First-principles data

Formula & System & Functional & Remark & Jump length across the barrier [Å] & Largest net atomic displacement in the glass network on barrier crossing [Å] & Energy barrier for that single jump from its higher-energy side at coarser settings [eV] & E_TS − E(deeper site) for that single hop at coarser settings [eV] \\
\hline
densified amorphous SiO2 & one NH3 molecule, at one cell's bottleneck, in a ring of 11 Si and 11 O atoms, centred 2.13 Å from the nearest atom of the undisturbed glass, closest contact H to O 1.93 Å & r²SCAN+rVV10 & the glass is a bond-switching model; a lower path may be missing & 3.0 & 1.3 & 0.65 & 0.87 \\
amorphous SiC:H dielectric whose H atomic fraction is 42% (represented by Si40C44H60) & one Ne atom, bottleneck site of one supercell, within a ring formed by 9 Si and 9 C atoms, centred 1.67 Å from the closest atom of the undistorted network, shortest contact Ne···H = 2.05 Å & r²SCAN+rVV10 & the glass is a bond-switching model & 4.6 & 1.7 & 0.75 & 0.96 \\